First-principles data

Formula & System & Theory & Remark & Result \\
\hline
fluorine in-diffusion at the stepped Mo(321) surface & most weakly bound atom of a 10.8 atoms/nm² F adlayer (6 per cell), the rest remaining adsorbed, from its most stable subsurface site within 2.15 Å of the surface to its most stable site at a depth of 2.15–4.3 Å & BEEF-vdW on rescaled rev-vdW-DF2 geometries & not checked against measurements & zero-point-exclusive overall barrier height 0.78 eV \\
RuAl(110) with 1.0 F per nm² on the terrace & etch step *RuF3 + *F → RuF4(g) (the Ru is an adatom, and takes F from the terrace), 1.00 nm^2 surface supercell & rev-vdW-DF2//r2SCAN+rVV10 & not checked against measurements; a higher saddle may lie on the way; its electronic state is in doubt; r2SCAN+rVV10's magnetism here may be an artefact; the open-shell product is less sure & maximum energy climb along the path through desorption, from any state to a later one 5.72 eV \\
inward migration of chlorine at the Ni/Si-terminated (111) surface of NiSi & axes b < a < c, 1.3 Cl atoms/nm², from its most stable site on the surface to that 2.15 to 4.3 Å deep & rev-vdW-DF2 & not checked against measurements; a whole plane shifted sideways, so it may depend on the slab's size; the saddle leads to a state with a displaced host atom & zero-point-exclusive overall barrier height 6.88 eV \\
inward migration of fluorine at the Co/Si-terminated (110) surface of CoSi2 & most weakly bound atom of a 4.9 atoms/nm² F adlayer (4 per cell), the rest remaining adsorbed, from its most stable subsurface site within 2.15 Å of the surface to its most stable site at a depth of 2.15–4.3 Å & RPBE on rescaled rev-vdW-DF2 geometries & not checked against measurements; metastable, as a structure with a displaced host atom lies over 1 eV lower & zero-point-exclusive overall barrier height 0.48 eV \\
(0001) face of 4H-SiC with one hydrogen atom bonded to every surface silicon atom & etch step (*C)3Si• + IF5(g) → (*C)3SiF + IF4(g) (the dangling bond taking F from IF5), supercell cross-section 0.98 nm² & HSE06-D3(BJ)//r2SCAN+rVV10 & this method missed its lab check on barriers; no saddle was found; on the hexagonally stacked one of this polytype's two terraces; semilocal DFT tends to lower or remove radicals' barriers & overall activation barrier including desorption (largest uphill energy difference from any state to a later one) 0.38 eV \\
InF3 (01-12) & ligand transfer F* + SiCl4 → Cl* + SiFCl3, which hands Cl to a top In atom (originally bonded to 6 F; already with 1 Cl in place of as many F), 1.17 nm^2 surface supercell & ωB97M-V//r2SCAN+rVV10 & r2SCAN+rVV10 missed its lab check on barriers; a lower path may exist; other bonds change too; the product has a lower form & maximum energy climb along the path through desorption, from any state to a later one 0.91 eV \\
fluorinated (-111)-oriented slab of monoclinic ZrO2 with 18.0 × 10¹⁴ fluorine atoms per cm² & ligand transfer F* + SOCl2 → Cl* + SOFCl, which hands Cl to a top Zr atom (originally bonded to 5 F and 3 O), 1.33 nm^2 surface supercell & r2SCAN+rVV10 & this method missed its lab check on barriers; a lower path may exist; other bonds change too; the barrier may be largely the molecule's release from another site; the ligand ends on another atom; the products lie above the transition state; the saddle covers only part of the step; the saddle may be that of another motion; the starting site has a lower form; the surface is metastable, as it has a lower form & maximum energy climb along the path through desorption, from any state to a later one 1.08 eV \\
Cl-covered Ru(10-10) (1.1 Cl atoms per nm² on the terrace) & etch step *RuOCl + *Cl → RuOCl2(g) (the Ru is an adatom, and takes Cl from the terrace), 0.92 nm^2 surface supercell & rev-vdW-DF2//r2SCAN+rVV10 & not checked against measurements; its electronic state is in doubt; r2SCAN+rVV10's magnetism here may be an artefact; the open-shell product is less sure & maximum energy climb along the path through desorption, from any state to a later one 7.01 eV \\
inward migration of B at the PtSi(011) surface with Si termination & b < a < c setting, 1.3 B/nm², from the most stable surface site to the most stable site within 2.37 Å of the surface & RPBE on rescaled rev-vdW-DF2 geometries & not checked against measurements; metastable, as a structure with a displaced host atom lies lower; a lower route may have been missed; a lower minimum on the outer side makes the barrier from there higher; the saddle leads to a state with a displaced host atom & zero-point-exclusive overall barrier height 1.23 eV \\
outward H diffusion at the (111) surface of ferromagnetic Ni & H coverage 14.7 atoms/nm² (7 per cell), most weakly bound atom moving from its most stable subsurface site (depth ≤ 2.15 Å) to its most stable surface site, the rest staying adsorbed & rev-vdW-DF2 & not checked against measurements; the saddle leads to a state with another adatom moved & zero-point-exclusive overall barrier height 0.20 eV; ZPE correction to the activation energy 0.06 eV; frequency factor at 300 °C 8.2e+12 s⁻¹ \\
inward migration of atomic nitrogen at the (100) surface of tungsten & nitrogen coverage 1.2 nm⁻², from the most favorable site on the surface to the most favorable one at most 2.15 Å beneath it & BEEF-vdW on rescaled rev-vdW-DF2 geometries & the same calculation in rev-vdW-DF2 missed its lab check & zero-point-exclusive overall barrier height 4.57 eV \\
(0001) face of β-Si3N4 bearing 6.0 NH2 and 6.0 NH per 100 Å² & reaction N-H* + TiCp(NMe2)3 → N-Ti(C5H5)(NMe2)2* + HNMe2 (first ligand exchange), slab area 1.50 nm² per cell & r2SCAN+rVV10 & this method missed its lab check on barriers; includes a rearrangement after desorption & largest energy rise from any state to any later state along the reaction coordinate, including product desorption 1.52 eV \\
α-cristobalite SiO2(101) surface with 4.9 NH2 groups per nm² & etch step (*O)3Si(NH2) + HF(g) + H2O(g) → (*O)2SiF(NH2) + *OH + H2O(g) (HF breaking the Si-O back bond, with H2O as the proton's relay), supercell cross-section 1.63 nm² & HSE06-D3(BJ)//r2SCAN+rVV10 with a CCSD(T) cluster correction & r2SCAN+rVV10 missed its lab check on barriers; a better way to the gas may need less; a lower path may exist; the surface is metastable, as it has a lower form & overall activation barrier including desorption (largest uphill energy difference from any state to a later one) 1.69 eV \\
fluorinated wurtzite ZnO(10-10) with 11.9 F/nm² & ligand transfer F* + TaCl5 → Cl* + TaFCl4, which hands Cl to a top Zn atom (originally bonded to 4 F and 1 O), 1.34 nm^2 surface supercell & r2SCAN+rVV10 & this method missed its lab check on barriers; a higher saddle may lie on the way; a lower path may exist; a more strongly bound state lies off this path; the surface is metastable, as it has a lower form & maximum energy climb along the path through desorption, from any state to a later one 1.22 eV \\
outward Si diffusion at Pt(111) & 2.1 at./nm² of Si, subsurface-to-surface migration between the most stable sites, starting depth up to 2.15 Å & RPBE on rescaled rev-vdW-DF2 geometries & not checked against measurements; metastable, as a structure with a displaced host atom lies lower; a lower route may have been missed; a lower minimum on the inner side makes the barrier from there higher; the saddle leads to a state with a displaced host atom & zero-point-exclusive overall barrier height 0.57 eV \\
fluorinated alpha-Al2O3(0001), 10.2 F/nm² & ligand transfer F* + AlCl2(CH3) → Cl* + AlFCl(CH3), which hands Cl to a top Al atom (originally bonded to 2 O and 2 F), 1.37 nm^2 surface supercell & HSE06-D3(BJ)//r2SCAN+rVV10 & r2SCAN+rVV10 missed its lab check on barriers; a higher saddle may lie on the way; a lower path may exist; a more strongly bound state lies off this path; the starting site has a lower form & maximum energy climb along the path through desorption, from any state to a later one 1.61 eV \\